First-principles data

HSE06 run on Ga vacancy near the Al2O3/In0.5Ga0.5As(110) interface, 9.1 Å into the In0.5Ga0.5As from interface 2, lower (110) In0.5Ga0.5As surface against Al2O3, 4 As nearest neighbours (remark: one site in one model; the defect moves or rebonds away from this site) finished: net magnetic moment (spin only) in charge state +2 = 1 μB, closest As–As distance across the vacancy at charge +2 = 2.47 Å, maximum Hirshfeld spin moment on a single atom (In), charge state +2 = 0.26 μB
r²SCAN run on wurtzite gallium(III) nitride, vacancy–B complex (V_N–B_Ga), charge +3, Cs symmetry, local vibrational mode: the 3rd highest of 9, mostly of atoms other than the defect's B finished: fraction of the mode's kinetic energy on one N atom 1.53 Å from the defect B atom = 0.35, fractional contribution to the mode's kinetic energy from the larger contributor of 2 nitrogen atoms 1.52 Å from the defect's boron = 0.29, fraction of the mode's kinetic energy on an N atom 1.52 Å from the defect's B (smaller fraction of 2 such atoms) = 0.29
HSE06 run on monoclinic hafnia, Sc–Al complex (Sc_Hf–Al_Hf), charge -1, spin 1/2, about C1 symmetry, nucleus: O with 1 Al at 1.87 Å, 1 Hf at 2.12 Å and 1 Sc at 2.76 Å, with the most spin (remark: this charge is never the stable one) finished: isotropic ¹⁷O HFCC = -52.3 MHz, ¹⁷O anisotropic HFCC A_aniso (A∥ = A_iso + 2A_aniso) = -98.1 MHz, oxygen-17 quadrupole coupling constant (QCC) = -10.6 MHz, quadrupole asymmetry parameter = 0.58, local spin population from Voronoi analysis = 0.627 electrons, site-projected net spin of s character (PAW sphere) = 0.011 electrons
HSE06 on r²SCAN geometries run on Ge (germanium) [Fd-3m, No. 227], O interstitial at the Lomer dislocation, Burgers vector 1/2⟨110⟩, line along ⟨110⟩, glide plane (001), core structure: 5/7 ring, one defect per 16.1 Å of line (remark: not checked against measurements; an electronic state is unsure; the crystal between the cell's cores is strongly sheared) finished: lowest-formation-energy charge state in the dislocation core, EF − EV = 12% of Eg = 0.00 e, thermodynamically stable defect charge state in bulk, EF at 12% of the band gap above the VBM = 0.00 e
RPBE//r²SCAN+rVV10 run on bare Ru(0001), reaction AlHMe2 → AlMe2* + H* (dissociative adsorption), 1.01 nm² cell (remark: not checked against measurements; other bonds change too) finished: overall reaction energy, from the separated reactants to the product = -2.09 eV
LC-ωPBE-D3(BJ)/SMD//B3LYP-D4 run on F⁻/NH4⁺ etching of the Ge-H bond of the GeH(SiH3)2-H cluster (model for SiGe) in water, 1 M pre-complexed etchant, +3 explicit H2O, direct reaction, no adduct formed (remark: this method missed its lab check; ωB97M-V's barriers for Ge and SiGe are far above those from measured etch rates) finished: effective activation Gibbs energy at 25 °C (maximum rise above the lowest preceding minimum, reactants included) = 154.7 kJ/mol, common logarithm of the transition-state theory (TST) rate per bond per second with 1 molar pre-associated etchant at 25 °C = -14.3
r²SCAN run on zincblende gallium antimonide [F-43m, No. 216], Ga on the Sb site (Ga_Sb), charge -2, atom: Sb with 4 Ga at 2.64 to 2.69 Å, 4.3 Å from the defect finished: net Bader charge on Sb in the ground state = -0.33 e, Bader charge difference Δq of Sb (defective minus pristine crystal) = -0.02 e
r²SCAN run on zincblende boron arsenide, diffusion of interstitial Mn, path: the lowest for long-range travel, charge +1 (remark: not checked against measurements) finished: migration energy ΔEm = 1.56 eV, migration volume ΔVm = ∂Em/∂P = 5.8 Å3, strain derivative of the migration barrier for biaxial strain in the (001) plane (tensile positive), minimum over orientations = -83 meV/%, dE_m/dε for in-plane biaxial strain, (001) plane (ε > 0 in tension, max. over orientations) = -74 meV/%, smallest signed change in migration barrier per unit tensile strain over all orientations, uniaxial stress along [110] = -121 meV/%, (∂Em/∂ε)_max over orientations, uniaxial stress along [110], tension positive = 39 meV/%
LAK on r²SCAN geometries run on amorphous ternary oxide containing indium and zinc in a mole ratio of 5 to 1, O atom (bonded to 2 In and 2 Zn; 2.52 Å from the defect) at an O vacancy with one H 3.4 Å away (charge -1; as H on metal; the missing O was bonded to 3 In and 1 Zn; the metals nearest to the vacant site are In at 1.7 Å, In at 2.0 Å, In at 2.4 Å, In at 2.5 Å and Zn at 3.7 Å) (remark: such values missed their lab check; a learned potential made the glass; the structure isn't a minimum in HSE06; it may ionize in a larger cell; metals trap two of the electrons, and in HSE06 such forms are almost never as stable as charge +1) finished: ¹⁷O QCC (C_Q) = -3.78 MHz
r²SCAN run on amorphous ternary oxide containing indium and zinc in a mole ratio of 1 to 2, O atom (bonded to 3 In and 1 Zn; 3.23 Å from the defect) at an O vacancy holding two H (charge +2; as one H on metal and a hydroxyl; the missing O was bonded to 2 In and 2 Zn; nearest metals Zn at 1.9 Å, In at 2.4 Å, Zn at 2.7 Å, In at 2.7 Å and Zn at 3.1 Å) (remark: such values missed their lab check; a learned potential made the glass) finished: ¹⁷O QCC (C_Q) = -2.10 MHz, η (EFG) = 0.89
r²SCAN run on amorphous ternary oxide containing indium and zinc in a mole ratio of 1 to 5, O atom (bonded to 4 Zn; 3.84 Å from the defect) at interstitial H (charge +1; as a hydroxyl; nearest metals Zn at 2.2 Å, Zn at 2.4 Å, Zn at 2.6 Å, Zn at 2.7 Å and In at 2.8 Å) (remark: such values missed their lab check; a learned potential made the glass) finished: ¹⁷O QCC (C_Q) = -3.09 MHz, η (EFG) = 0.76
HSE06 run on interstitial H near the Si3N4/GaN interfaces on both polar faces, 2.7 Å inside the amorphous Si3N4 from interface 1, where it meets the Ga face (0001) of GaN, charge +2 geometry bonded to 1 N, charge -1 geometry bonded to 1 Si (remark: one site in one model; a metastable level; the H stays a proton, with its electrons on the stack's own atoms; its depth differs with its charge; this method missed its lab check; includes rebonding) finished: Franck–Condon (vertical) charge transition level, -1 → 0, above the GaN valence band edge = 0.63 eV, lattice relaxation energy following the vertical -1 → 0 transition = 1.96 eV, mass-weighted distortion ΔQ (0/-1) = 8.0 amu^½ Å